With DFT-PBEsol, we obtain for Ru₂Ni (space group P-3m1, No. 164) a density of states within about 0.2 eV of the Fermi energy of 1.390 states/eV per atom and an avg. Fermi velocity vF of 3.688 10⁵ m/s.
Calculations on a free-standing 2D crystal of ordered Ta₀.₅Nb₀.₅SSe (both in-plane lattice constants changed by -0.8%) with DFT (LDA) yield a density of states within about 0.2 eV of the Fermi energy of 0.535 states/eV per atom, an energy relative to the unstrained structure of 1.726 meV/atom and a mean in-plane 2D stress (positive = tensile) of -0.921 N/m.
With DFT-PBEsol, we obtain for TiNbRu₄RhAl₃ (space group Amm2, No. 38) a ΔHf of -0.68 eV atom⁻¹.
With PET-OMAD-S (machine-learned potential), we obtain for delafossite AgInO₂ (space group R-3m, No. 166) a lowest Γ-point phonon frequency excluding acoustic modes (imaginary reported as negative) of 79.84 cm^-1.
Calculations on a free-standing 2D crystal of BiSbSe₃ with HSE06@PBE yield a calculated electronic band gap of 1.16 eV.
With DFT-PBE, we obtain for Nb₆Ni₁₆Ge₆Si (space group Fm-3m, No. 225) a largest single-site spin moment (m_max) of 0.000 μB.
Calculations on Sr2HfTiO6 (space group I4/m) (-1.5% biaxial strain in the (001) plane, other dimensions held) with DFT-PBEsol yield an average nearest-neighbor distance of 2.075 Å, a shortest Ti–neighbor distance in the first coordination shell of 1.934 Å and a largest Ti–ligand distance in the first coordination shell of 1.967 Å.
With PET-OMat-S (machine-learned potential), we obtain for ordered Hg₀.₅Zn₀.₅S (space group R3m, No. 160) (remark: without LO-TO splitting) a highest Γ-point phonon frequency of 306 cm^-1.
Calculations on PbSn₄S₅ (space group I4/mmm, No. 139) with PET-OMAD-S (machine-learned potential) yield a lowest Γ-point phonon frequency excluding acoustic modes (imaginary reported as negative) of 12.43 cm^-1.
With SevenNet-0 (machine-learned potential), we obtain for ordered In₀.₅GaAl₀.₅S₃ (space group R3, No. 146) a modulus of rigidity (Hill average) of 18.88 GPa, a Young's modulus (Voigt–Reuss–Hill average) of 52.18 GPa, an elastic modulus C11 of 118.0 GPa, an elastic modulus C12 of 77.44 GPa, an elastic modulus C13 of 41.64 GPa and an elastic modulus C33 of 112.5 GPa.
With DFT-r2SCAN, we obtain for TaN (space group P6₃/mmc, No. 194) (-4.5% biaxial strain in (0001), no Poisson relaxation) (remark: without LO-TO splitting) a highest Γ-point phonon frequency of 646 cm^-1.
Calculations on In₆WO₁₂ (space group R-3, No. 148) (biaxially strained by +1.5% in the (0001) plane) with DFT-PBEsol yield an energy relative to the unstrained structure of 3.706 meV/atom and an average in-plane stress (tensile positive) of 3.536 GPa.